Relaxed structures from a DFT study of Pt on Si's site next to interstitial Li in Si (Fd-3m)

They can include metastable forms and reference structures, such as a clean host or a free molecule. Learned potentials proposed many of the starting structures, and made any amorphous part.

A periodic cell (LiPtSi255, charge +1), relaxed in HSE06:
257
Lattice="-10.8781 10.8781 10.8781 10.8781 -10.8781 10.8781 10.8781 10.8781 -10.8781" pbc="T T T"
Si 9.524 9.514 -9.516
Si 8.162 10.875 -8.153
Si 9.516 6.807 -6.791
Si 6.803 9.521 -6.789
Si 12.234 9.518 -6.791
Si 9.516 12.234 -6.788
Si 6.796 14.954 -6.788
Si 5.441 5.44 -5.435
Si 10.877 5.445 -5.438
Si 8.159 8.168 -5.422
Si 5.443 10.881 -5.428
Si 10.872 10.877 -5.423
Si 8.158 13.596 -5.427
Si 5.439 16.31 -5.423
Si 14.971 4.085 -4.086
Si 6.8 6.798 -4.073
Si 12.239 6.801 -4.079
Si 4.078 9.516 -4.078
Si 6.8 12.238 -4.061
Si 9.507 9.532 -4.048
Si 4.094 14.945 -4.048
Si 5.441 2.716 -2.717
Si 10.881 2.722 -2.722
Si 8.16 5.436 -2.719
Si 13.6 5.441 -2.724
Si 5.428 8.155 -2.715
Si 10.878 8.161 -2.714
Si 2.718 10.866 -2.715
Si 8.146 10.899 -2.673
Si 5.461 13.585 -2.673
Si 2.724 16.317 -2.714
Si 14.961 1.362 -1.36
Si 6.803 4.074 -1.36
Si 12.244 4.078 -1.363
Si 17.675 4.076 -1.363
Si 4.074 6.773 -1.37
Si 9.522 6.793 -1.362
Si 6.781 9.513 -1.335
Si 4.077 12.219 -1.334
Si 5.434 0 -0.002
Si 10.884 0.005 0.001
Si 16.326 0.008 0
Si 2.714 2.712 -0.001
Si 8.163 2.717 0.001
Si 13.601 2.721 0.001
Si 19.025 2.707 -0.002
Si 5.435 5.426 -0.001
Si 10.881 5.437 -0.001
Si 16.316 5.436 -0.001
Si 2.604 8.042 -0.045
Si 8.152 8.149 -0.007
Si 2.712 13.59 -0.006
Si -0.001 16.319 -0.001
Si 5.305 10.741 0.066
Pt 6.792 12.23 1.128
Si 3.921 9.359 1.322
Si 9.496 9.545 1.324
Si 4.107 14.934 1.324
Si 4.075 -1.356 1.361
Si 9.523 -1.354 1.36
Si 14.977 -1.341 1.366
Si 1.355 1.356 1.362
Si 6.798 1.358 1.358
Si 12.244 1.362 1.362
Si 17.676 1.358 1.365
Si 4.076 4.069 1.36
Si 9.526 4.074 1.36
Si 14.954 4.084 1.362
Si 1.296 6.734 1.371
Si 6.801 6.785 1.353
Si 12.228 6.81 1.356
Si 1.348 12.239 1.353
Si 1.372 17.666 1.356
Si 8.113 10.962 2.637
Si 5.525 13.552 2.636
Si 5.441 -2.713 2.716
Si 10.889 -2.706 2.72
Si 16.325 -2.713 2.725
Si 2.714 -0.001 2.724
Si 8.161 0.002 2.719
Si 13.605 0.007 2.725
Si -0.006 2.712 2.724
Si 5.437 2.714 2.72
Si 10.885 2.719 2.725
Si 16.316 2.722 2.726
Si -2.726 5.432 2.724
Si 2.71 5.421 2.72
Si 8.159 5.43 2.717
Si 13.592 5.446 2.724
Si -0.016 8.148 2.72
Si 5.422 8.118 2.717
Si 10.861 8.181 2.716
Li 5.382 10.82 2.655
Si 2.681 10.86 2.717
Si -0.008 13.597 2.717
Si -2.719 16.323 2.725
Si 2.743 16.3 2.716
Si 0.008 19.03 2.724
Si 9.529 -4.06 4.088
Si 14.966 -4.075 4.083
Si 6.798 -1.356 4.078
Si 12.244 -1.352 4.083
Si 4.076 1.357 4.083
Si 9.522 1.36 4.081
Si 14.962 1.363 4.089
Si 1.354 4.069 4.086
Si 6.8 4.072 4.077
Si 12.247 4.076 4.087
Si -1.369 6.792 4.086
Si 4.065 6.779 4.092
Si 9.527 6.79 4.065
Si 14.958 6.794 4.087
Si -4.081 9.514 4.082
Si 1.341 9.503 4.091
Si 6.84 9.498 4.08
Si -1.366 12.238 4.077
Si 4.061 12.278 4.08
Si -4.078 14.959 4.08
Si 1.353 14.965 4.065
Si 10.882 -5.436 5.437
Si 2.721 -2.723 5.437
Si 8.157 -2.712 5.439
Si 13.598 -2.72 5.439
Si 5.439 0 5.439
Si 10.88 0 5.443
Si 2.717 2.716 5.446
Si 8.16 2.716 5.44
Si -0.001 5.437 5.441
Si 5.441 5.427 5.438
Si 10.885 5.437 5.44
Si -2.722 8.155 5.445
Si 2.715 8.153 5.443
Si -5.438 10.877 5.439
Si -0.011 10.879 5.438
Si 5.436 10.874 5.441
Si 10.865 10.885 5.408
Si -2.721 13.598 5.44
Si 5.447 16.303 5.408
Si 13.608 2.719 5.456
Si 8.191 8.136 5.451
Si 2.698 13.629 5.45
Si 9.523 -6.795 6.797
Si 6.802 -4.09 6.783
Si 12.239 -4.08 6.799
Si 4.081 -1.363 6.796
Si 9.512 -1.355 6.798
Si 1.357 1.359 6.81
Si 6.799 1.359 6.799
Si 12.239 1.36 6.806
Si -1.358 4.08 6.805
Si 4.082 4.074 6.801
Si 9.518 4.08 6.796
Si -4.079 6.796 6.81
Si 1.357 6.795 6.804
Si 6.791 6.796 6.796
Si 12.242 6.798 6.799
Si -1.364 9.52 6.801
Si 4.075 9.513 6.799
Si 9.525 9.531 6.792
Si -4.079 12.237 6.799
Si 1.359 12.229 6.795
Si 6.805 12.243 6.787
Si -6.794 14.95 6.798
Si -1.358 14.956 6.796
Si 13.591 -5.456 8.149
Si 5.439 -2.728 8.149
Si 10.862 -2.728 8.149
Si 8.153 -5.444 8.152
Si 2.723 -0.002 8.159
Si 8.156 0.001 8.161
Si 0.001 2.73 8.17
Si 5.442 2.718 8.161
Si 10.877 2.72 8.159
Si -2.708 5.44 8.17
Si 2.731 5.443 8.156
Si 8.163 5.441 8.156
Si -5.44 8.161 8.159
Si 0.005 8.169 8.155
Si 5.444 8.162 8.158
Si 10.881 8.16 8.155
Si -2.72 10.88 8.16
Si 2.724 10.882 8.158
Si 8.157 10.878 8.153
Si 5.441 13.595 8.153
Si 12.231 -6.81 9.517
Si 4.082 -4.081 9.517
Si 9.508 -4.087 9.517
Si 1.365 -1.359 9.519
Si 6.798 -1.367 9.513
Si 12.213 -1.367 9.508
Si 4.083 1.357 9.519
Si 9.514 1.363 9.519
Si 1.376 4.089 9.518
Si 6.799 4.083 9.517
Si 12.234 4.082 9.517
Si -6.797 6.803 9.519
Si -1.349 6.814 9.518
Si 4.086 6.804 9.519
Si 9.519 6.804 9.515
Si -4.081 9.521 9.519
Si 1.366 9.524 9.519
Si 6.803 9.521 9.518
Si -6.805 12.236 9.513
Si -1.355 12.237 9.517
Si 9.516 12.235 9.516
Si -1.366 1.391 9.559
Si -4.047 4.074 9.558
Si 10.837 -5.481 10.872
Si 2.722 -2.719 10.878
Si 8.153 -2.726 10.877
Si 0.011 0.016 10.873
Si 5.44 -0.006 10.876
Si 10.866 -0.005 10.877
Si 2.729 2.724 10.876
Si 8.158 2.723 10.879
Si -5.422 5.449 10.872
Si 5.445 5.444 10.879
Si 0.078 5.516 10.864
Si -8.157 8.16 10.878
Si -2.714 8.168 10.876
Si 2.752 8.19 10.877
Si 8.161 8.161 10.879
Si 10.876 10.876 10.877
Si -2.596 2.844 10.999
Si 9.494 -6.824 12.244
Si 6.796 -4.085 12.24
Si 4.084 -1.365 12.239
Si 9.509 -1.365 12.238
Si 1.371 1.366 12.239
Si 6.798 1.358 12.236
Si 4.086 4.083 12.238
Si 9.515 4.086 12.238
Si -4.072 6.81 12.239
Si 1.409 6.847 12.244
Si 6.802 6.803 12.24
Si -1.237 4.201 12.254
Si 5.439 -2.726 13.602
Si 2.727 0.001 13.594
Si 8.155 -0.003 13.598
Si 0.029 2.744 13.595
Si 5.442 2.721 13.597
Si 2.734 5.449 13.598
Si -2.694 5.468 13.595
Si 1.359 -1.355 14.949
Si -1.376 1.389 14.913
Si -4.049 4.063 14.914
Si -6.793 6.798 14.949
Si 4.084 1.358 14.956
Si 1.38 4.089 14.966
Si 2.717 -2.719 16.315
Si -2.712 2.726 16.31
Si 2.728 2.717 16.317
Si 4.077 -1.359 17.674
Si 1.35 1.361 17.661
Si 2.712 -0.001 19.027
Si -0.003 2.713 19.031
Si 1.359 -1.358 20.395

A periodic cell (LiPtSi255, net moment 1 μB), relaxed in r2SCAN:
257
Lattice="-10.8885 10.8885 10.8885 10.8885 -10.8885 10.8885 10.8885 10.8885 -10.8885" pbc="T T T"
Si 8.169 10.888 -8.167
Si 9.522 6.806 -6.807
Si 5.445 5.453 -5.437
Si 10.877 5.451 -5.438
Si 8.166 8.169 -5.448
Si 13.613 8.159 -5.447
Si 4.086 4.084 -4.082
Si 9.517 4.09 -4.073
Si 14.967 4.091 -4.065
Si 6.803 6.822 -4.075
Si 12.247 6.807 -4.081
Si 9.53 9.527 -4.092
Si 6.808 12.249 -4.091
Si 4.086 14.966 -4.086
Si 5.445 2.725 -2.717
Si 10.853 2.729 -2.687
Si 16.328 2.721 -2.713
Si 8.161 5.46 -2.714
Si 13.604 5.451 -2.71
Si 5.45 8.198 -2.711
Si 10.889 8.173 -2.723
Si 8.18 10.896 -2.734
Si 5.45 13.608 -2.726
Si 2.726 16.324 -2.722
Si 4.089 1.359 -1.355
Si 14.966 1.363 -1.353
Si 1.366 4.085 -1.358
Si 6.804 4.091 -1.357
Si 12.239 4.09 -1.351
Si 4.091 6.811 -1.372
Si 9.519 6.828 -1.354
Si 4.063 12.254 -1.382
Si 6.845 14.927 -1.362
Si 9.506 1.357 -1.34
Si 6.797 9.588 -1.338
Si 4.1 17.658 -1.347
Si 10.881 -0.006 0.007
Si 16.331 0.002 0.004
Si 2.727 2.723 0.001
Si 8.156 2.727 0.01
Si 13.602 2.725 0.005
Si 19.056 2.718 0.001
Si 16.332 5.442 0.002
Si 5.446 5.457 0.002
Si 10.88 5.46 0.005
Si 2.686 8.142 -0.033
Si 8.161 8.208 0.002
Si 5.457 10.998 0.018
Si 2.715 13.607 -0.006
Si -0.002 16.329 0
Si 5.468 16.276 0.007
Si 2.735 19.033 0.001
Si 4.043 9.521 1.291
Pt 6.818 12.406 1.338
Si 14.971 -1.36 1.363
Si 1.367 1.358 1.36
Si 6.805 1.357 1.361
Si 12.242 1.359 1.363
Si 17.693 1.362 1.363
Si -1.362 4.079 1.362
Si 4.088 4.088 1.359
Si 9.523 4.091 1.362
Si 14.964 4.088 1.363
Si 1.349 6.8 1.365
Si 6.81 6.828 1.355
Si 12.237 6.826 1.363
Si 9.496 9.597 1.362
Si 1.35 12.254 1.356
Si 4.097 14.918 1.375
Si 1.367 17.679 1.363
Si -1.356 20.412 1.362
Si 16.333 -2.722 2.722
Si 2.729 -0.007 2.717
Si 8.164 -0.008 2.719
Si 13.604 -0.004 2.722
Si 0.006 2.721 2.719
Si 5.453 2.724 2.713
Si 10.883 2.725 2.721
Si 16.327 2.723 2.722
Si 2.727 5.45 2.718
Si 8.163 5.457 2.72
Si 13.601 5.456 2.721
Si -0.011 8.167 2.721
Si 5.443 8.183 2.72
Si 10.87 8.205 2.715
Si 2.688 10.885 2.732
Li 5.415 10.917 2.738
Si 8.143 11.019 2.702
Si -0.01 13.609 2.726
Si -2.724 16.33 2.722
Si 2.732 16.312 2.723
Si 0.005 19.047 2.721
Si 5.372 13.516 2.81
Si 14.972 -4.083 4.083
Si 1.366 -1.367 4.078
Si 6.805 -1.374 4.078
Si 12.241 -1.37 4.079
Si 17.693 -1.36 4.081
Si -1.356 1.361 4.079
Si 4.102 1.356 4.064
Si 9.521 1.359 4.076
Si 14.966 1.358 4.08
Si 1.369 4.085 4.076
Si 6.808 4.088 4.078
Si 12.248 4.085 4.08
Si 17.692 4.081 4.081
Si -1.365 6.804 4.081
Si 4.084 6.817 4.082
Si 9.536 6.813 4.073
Si -4.085 9.527 4.085
Si 1.344 9.519 4.095
Si 6.869 9.53 4.115
Si -1.37 12.251 4.089
Si 6.791 14.927 4.08
Si -4.085 14.975 4.089
Si 1.342 14.978 4.087
Si 4.085 17.681 4.082
Si 3.96 12.29 4.206
Si 8.165 -2.743 5.432
Si 13.609 -2.723 5.441
Si 0.008 -0.002 5.435
Si 5.449 -0.007 5.437
Si 10.879 -0.005 5.434
Si 16.332 0.002 5.44
Si -2.718 2.722 5.438
Si 2.752 2.723 5.414
Si 8.165 2.723 5.439
Si 13.608 2.722 5.44
Si 0.003 5.446 5.434
Si 10.891 5.448 5.442
Si 16.332 5.442 5.442
Si 5.448 5.45 5.438
Si -2.726 8.163 5.444
Si 2.717 8.166 5.449
Si 5.443 16.318 5.441
Si 8.197 8.149 5.474
Si -5.444 10.884 5.451
Si -0.016 10.888 5.454
Si 5.432 10.886 5.478
Si -2.728 13.613 5.452
Si 2.628 13.644 5.538
Si 9.531 -6.806 6.814
Si 6.803 -4.093 6.803
Si 12.247 -4.085 6.8
Si 4.088 -1.367 6.8
Si 9.52 -1.371 6.792
Si 14.969 -1.357 6.8
Si 1.406 1.358 6.761
Si 6.806 1.358 6.798
Si 12.236 1.362 6.791
Si -1.351 4.084 6.792
Si 4.09 4.085 6.797
Si 9.525 4.086 6.799
Si -4.081 6.798 6.803
Si 1.359 6.801 6.807
Si 6.801 6.804 6.813
Si 12.254 6.803 6.807
Si -6.802 9.518 6.813
Si -1.37 9.521 6.811
Si 4.071 9.52 6.823
Si 9.542 9.536 6.818
Si -4.085 12.248 6.812
Si 6.809 12.255 6.815
Si 1.307 12.242 6.859
Si 13.596 0.001 8.147
Si 0.068 2.731 8.098
Si 10.895 -8.167 8.171
Si 8.166 -5.447 8.169
Si 13.612 -5.443 8.163
Si 5.445 -2.728 8.164
Si 10.88 -2.727 8.157
Si 2.731 -0.002 8.157
Si 8.164 -0.006 8.158
Si 5.448 2.721 8.16
Si 10.884 2.722 8.16
Si -2.718 5.434 8.16
Si 2.732 5.446 8.162
Si 8.168 5.443 8.169
Si -5.443 8.147 8.174
Si -0.003 8.161 8.169
Si 5.445 8.167 8.177
Si 10.896 8.162 8.173
Si -8.157 10.883 8.175
Si -2.729 10.883 8.174
Si 2.712 10.888 8.182
Si 8.168 10.889 8.174
Si -1.262 1.364 9.427
Si 9.534 -9.53 9.532
Si 6.806 -6.807 9.531
Si 4.085 -4.082 9.533
Si 9.524 -4.083 9.528
Si 1.37 -1.361 9.524
Si 6.804 -1.363 9.524
Si 12.234 -1.354 9.511
Si 4.087 1.361 9.522
Si 9.523 1.359 9.52
Si 1.374 4.084 9.517
Si 6.804 4.081 9.526
Si 12.243 4.081 9.525
Si -1.359 6.793 9.526
Si 4.086 6.804 9.531
Si 9.528 6.805 9.53
Si -9.515 9.517 9.534
Si -4.085 9.513 9.532
Si 1.355 9.521 9.536
Si 6.807 9.529 9.534
Si -2.611 2.635 10.79
Si 10.883 -5.449 10.887
Si 2.725 -2.719 10.889
Si 8.163 -2.723 10.888
Si 0.013 0.01 10.872
Si 5.445 0 10.886
Si 10.88 0 10.886
Si 2.728 2.722 10.884
Si 8.165 2.719 10.886
Si 0.011 5.439 10.885
Si 5.446 5.442 10.89
Si -2.724 8.148 10.89
Si 2.725 8.166 10.892
Si 8.167 8.165 10.891
Si -10.881 10.882 10.89
Si -5.442 10.88 10.891
Si 6.804 -4.084 12.25
Si 9.521 -1.359 12.248
Si 1.369 1.361 12.246
Si 6.804 1.362 12.25
Si -1.353 4.046 12.21
Si 9.523 4.081 12.248
Si -4.081 6.777 12.249
Si 1.367 6.802 12.247
Si -6.8 9.514 12.249
Si 4.086 -1.36 12.25
Si 4.085 4.081 12.25
Si 6.805 6.804 12.25
Si -1.366 9.514 12.251
Si 8.164 -5.447 13.609
Si 5.444 -2.722 13.611
Si 2.726 0.002 13.61
Si 8.162 0.001 13.612
Si 0.007 2.724 13.605
Si 5.445 2.723 13.615
Si -2.728 5.388 13.588
Si 2.725 5.443 13.611
Si -5.44 8.148 13.606
Si -0.007 8.148 13.609
Si 4.083 -4.083 14.971
Si 1.364 -1.356 14.973
Si -1.341 1.373 14.991
Si 4.086 1.358 14.976
Si 1.366 4.079 14.97
Si -1.375 6.77 14.955
Si 2.723 -2.723 16.333
Si 0.017 0.003 16.344
Si -2.716 2.723 16.343
Si 2.727 2.722 16.335
Si 0 5.436 16.329
Si 1.374 1.362 17.706

A periodic cell (LiPtSi255, net moment 3 μB), relaxed in r2SCAN:
257
Lattice="-10.8885 10.8885 10.8885 10.8885 -10.8885 10.8885 10.8885 10.8885 -10.8885" pbc="T T T"
Si 9.527 9.526 -9.528
Si 10.889 8.165 -8.167
Si 8.168 10.888 -8.169
Si 6.807 9.528 -6.809
Si 9.526 12.248 -6.805
Si 10.888 5.45 -5.44
Si 8.169 8.167 -5.449
Si 8.164 13.608 -5.443
Si 14.974 4.09 -4.076
Si 6.811 6.802 -4.09
Si 12.248 6.809 -4.08
Si 9.526 9.527 -4.083
Si 6.802 12.249 -4.082
Si 10.888 2.723 -2.723
Si 16.333 2.724 -2.719
Si 8.169 5.443 -2.723
Si 13.609 5.449 -2.718
Si 5.454 8.171 -2.736
Si 10.888 8.169 -2.72
Si 2.72 10.88 -2.72
Si 8.165 10.889 -2.723
Si 5.44 13.609 -2.721
Si 2.717 16.329 -2.718
Si 14.971 1.362 -1.359
Si 1.361 4.082 -1.361
Si 6.815 4.073 -1.365
Si 12.249 4.083 -1.361
Si 4.126 6.762 -1.397
Si 9.528 6.805 -1.361
Si 6.805 9.527 -1.36
Si 9.526 12.247 -1.358
Si 4.072 12.251 -1.363
Si 1.357 14.965 -1.359
Si 6.801 14.971 -1.36
Si 4.08 17.692 -1.36
Si 1.359 20.415 -1.36
Si 2.764 8.123 -0.07
Si -0.001 -0.001 0
Si 5.444 -0.001 0
Si 10.888 0 0.001
Si 16.332 0 0.001
Si 2.721 2.72 -0.002
Si 8.171 2.716 0.002
Si 13.607 2.721 0.001
Si 5.461 5.427 0.005
Si 10.888 5.444 0
Si 16.326 5.441 0.001
Si 8.168 8.167 -0.001
Si 5.442 10.896 -0.007
Si 2.72 13.608 0.009
Si -0.001 16.33 0
Si 2.72 19.054 0.001
Si 1.335 12.248 1.337
Si 4.082 -1.362 1.361
Si 9.527 -1.36 1.362
Si 14.971 -1.36 1.362
Si 1.359 1.36 1.359
Si 6.805 1.359 1.361
Si 12.248 1.36 1.362
Si 17.693 1.362 1.361
Si -1.361 4.082 1.361
Si 4.082 4.08 1.36
Si 9.528 4.083 1.361
Si 14.967 4.081 1.361
Si 1.357 6.797 1.358
Si 6.808 6.806 1.36
Si 12.249 6.805 1.361
Li 1.369 9.522 1.365
Si 4.09 9.53 1.358
Si 9.528 9.529 1.36
Si 6.805 12.249 1.362
Si -1.36 14.965 1.358
Si 4.084 14.979 1.359
Si 1.359 17.692 1.36
Si 5.445 -2.721 2.723
Si 10.889 -2.721 2.723
Si 16.333 -2.722 2.721
Si 2.718 -0.002 2.719
Si 8.166 0 2.724
Si 13.609 -0.001 2.723
Si -0.002 2.72 2.721
Si 5.443 2.721 2.722
Si 10.887 2.722 2.724
Si 16.328 2.719 2.722
Si 2.724 5.444 2.724
Si 8.167 5.444 2.723
Si 13.609 5.443 2.723
Si 5.443 8.164 2.724
Si 10.889 8.17 2.719
Si -2.721 10.88 2.721
Si 8.167 10.889 2.722
Si 0.008 13.609 2.721
Si 5.453 13.624 2.717
Si -2.719 16.329 2.718
Si 2.722 16.334 2.723
Si -0.07 8.125 2.764
Si 2.763 10.958 2.765
Si 4.082 -4.082 4.083
Si 9.528 -4.081 4.084
Si 14.971 -4.083 4.081
Si 1.36 -1.362 4.083
Si 6.805 -1.361 4.084
Si 12.248 -1.36 4.085
Si 4.076 1.36 4.077
Si 9.527 1.361 4.084
Si 14.968 1.36 4.085
Si 1.359 4.081 4.082
Si 6.805 4.083 4.082
Si 12.249 4.082 4.084
Si 17.686 4.077 4.086
Si -1.398 6.763 4.125
Si 4.084 6.804 4.084
Si 9.528 6.811 4.078
Si 14.969 6.805 4.084
Si 1.358 9.53 4.091
Si 6.807 9.528 4.082
Si -1.364 12.252 4.074
Si 4.125 12.285 4.126
Si 1.358 14.979 4.085
Si -1.361 17.693 4.081
Si 5.444 -5.441 5.445
Si 2.722 -2.721 5.445
Si 8.169 -2.719 5.447
Si 13.61 -2.723 5.443
Si -0.001 0 5.444
Si 5.435 -0.001 5.436
Si 10.887 0 5.447
Si 16.335 0 5.439
Si 2.721 2.721 5.444
Si 8.165 2.722 5.444
Si 13.606 2.718 5.448
Si 5.445 5.442 5.446
Si 16.328 5.443 5.446
Si 10.889 5.452 5.436
Si 2.724 8.164 5.444
Si 8.167 8.166 5.444
Si -0.008 10.896 5.443
Si -2.722 13.61 5.441
Si 0.004 5.428 5.461
Si -2.737 8.172 5.454
Si 5.461 10.884 5.461
Si 2.716 13.625 5.455
Si 9.528 -6.803 6.806
Si 6.806 -4.079 6.807
Si 12.247 -4.085 6.798
Si 4.083 -1.361 6.806
Si 9.528 -1.359 6.811
Si 14.973 -1.359 6.798
Si 1.36 1.36 6.805
Si 6.792 1.362 6.793
Si 12.246 1.359 6.812
Si -1.365 4.073 6.815
Si 4.081 4.083 6.805
Si 9.525 4.096 6.793
Si 14.967 4.081 6.807
Si -4.091 6.803 6.812
Si 1.359 6.807 6.808
Si 6.805 6.806 6.806
Si 12.249 6.804 6.806
Si -6.809 9.527 6.808
Si -1.361 9.528 6.806
Si 4.082 9.529 6.808
Si 9.528 9.528 6.806
Si -4.083 12.248 6.802
Si 1.361 12.249 6.806
Si 6.815 12.253 6.816
Si -1.361 14.971 6.803
Si 10.888 -8.165 8.166
Si 13.605 -5.455 8.152
Si 8.166 -5.441 8.167
Si 5.447 -2.718 8.17
Si 10.896 -2.721 8.168
Si 2.723 0.001 8.166
Si 8.156 0.007 8.157
Si 0 2.717 8.172
Si 5.443 2.723 8.165
Si 10.881 2.731 8.157
Si -2.725 5.443 8.169
Si 2.721 5.445 8.167
Si 8.166 5.444 8.166
Si -5.449 8.167 8.17
Si -0.002 8.167 8.168
Si 5.443 8.166 8.167
Si 10.887 8.165 8.167
Si -8.17 10.888 8.168
Si -2.723 10.889 8.166
Si 2.721 10.89 8.169
Si 8.171 10.887 8.172
Si -5.444 13.607 8.165
Si 9.529 -9.526 9.53
Si 6.805 -6.802 9.529
Si 4.084 -4.08 9.529
Si 9.524 -4.074 9.525
Si 1.362 -1.36 9.528
Si 6.811 -1.358 9.529
Si 12.224 -1.337 9.528
Si 4.084 1.361 9.527
Si 9.492 1.396 9.493
Si 1.36 4.083 9.528
Si 6.792 4.096 9.526
Si -1.363 6.805 9.528
Si 4.077 6.811 9.528
Si 9.527 6.804 9.528
Si -4.084 9.527 9.527
Si 1.359 9.529 9.528
Si 6.805 9.528 9.529
Si -6.805 12.248 9.527
Si -1.359 12.247 9.526
Pt 10.843 0.044 10.844
Si 8.165 -8.166 10.888
Si 10.88 -5.443 10.881
Si 2.722 -2.721 10.89
Si 8.168 -2.721 10.897
Si 0 0 10.889
Si 5.446 0 10.888
Si -2.724 2.723 10.888
Si 2.723 2.722 10.888
Si 8.156 2.731 10.882
Si -5.442 5.449 10.889
Si -0.001 5.444 10.889
Si 5.435 5.453 10.889
Si -2.721 8.169 10.889
Si 2.718 8.17 10.89
Si 8.166 8.165 10.888
Si 6.797 -4.085 12.247
Si 4.083 -1.36 12.248
Si 9.527 -1.336 12.225
Si 1.362 1.361 12.248
Si 6.81 1.359 12.247
Si -1.362 4.083 12.25
Si 4.083 4.083 12.249
Si -4.081 6.809 12.249
Si 6.805 6.804 12.25
Si 1.36 6.805 12.25
Si 8.152 -5.454 13.605
Si 5.442 -2.723 13.611
Si 2.722 -0.001 13.61
Si -0.001 2.72 13.608
Si 5.447 2.719 13.606
Si -2.719 5.449 13.61
Si 2.722 5.443 13.609
Si 1.361 -1.36 14.972
Si 6.797 -1.359 14.973
Si -1.361 1.362 14.972
Si 4.084 1.36 14.969
Si -4.077 4.09 14.974
Si 1.36 4.081 14.968
Si 6.806 4.082 14.967
Si 2.72 -2.722 16.334
Si 0 0 16.333
Si 5.438 0 16.336
Si -2.72 2.723 16.334
Si 2.721 2.719 16.328
Si 0 5.441 16.327
Si 5.445 5.443 16.329
Si 1.361 1.362 17.694
Si 4.086 4.076 17.686
